Calculated properties

compound, symmetry, method, remark, formation energy per atom [eV/atom]
gadolinium scandate, P3m1, DFT-LDA, -, -3.83
PbCdI4, P4/mmm, DFT (PBE), -, -0.49
CsReS4, I41/amd, DFT (PBE), -, -0.61
Ti2TaCu3, P3m1, DFT (PBE), doubtful: it includes the strain energy of another functional's geometry, 0.20
K5Sr2P3, Fmmm, MACE-MPA-0 (machine-learned potential), -, -0.49
YVO3, Imma, DFT (PBE), doubtful: it includes the strain energy of another functional's geometry, -3.05
HfTa3Si4, Pmmn, DFT (PBEsol), -, -0.36
Si7Ge4Sn3, Cm, optB88-vdW, -, 0.10
PbHgTe2, R-3m, DFT (PBEsol), -, -0.18
GeSi3C3Sn, Cm, DFT (PBE), doubtful: it includes the strain energy of another functional's geometry, 0.49
CaCdCr4O8, Pmmn, PBE+U, -, -2.39
In4GaAs3N8, P3m1, PET-OMAD-S (machine-learned potential), -, 0.28
HfVSiGe, Pmm2, rSCAN, doubtful: it includes the strain energy of another functional's geometry, -0.25
Ni7Al2Sn2, P-6m2, DFT-LDA, doubtful: it includes the strain energy of another functional's geometry, -0.28
Ge5SiN8, I-4, MACE-MPA-0 (machine-learned potential), -, -0.19
InGaSbAs3, P3m1, WC, doubtful: it includes the strain energy of another functional's geometry, 0.04
Sn4SSe3, Pm, DFT-LDA, doubtful: it includes the strain energy of another functional's geometry, -0.44
germanium carbide, P-6m2, DFT (r2SCAN), -, 1.65
Sn4Se5S3, Cm, r²SCAN+D3(BJ), doubtful: it includes the strain energy of another functional's geometry, -0.49
Ni4AgCuIn2, Pm, DFT (PBEsol), -, -0.03
CuAg2TeS3Cl, Cm, SevenNet-0+D3(BJ) (machine-learned potential), -, -0.24
Sn5S3Te2, I4/mmm, DFT-LDA, -, -0.37
TaNbN2, P3m1, r²SCAN+rVV10, doubtful: it includes the strain energy of another functional's geometry, -0.99
AlB6P7, Fmm2, PBE+D3(BJ), -, 0.09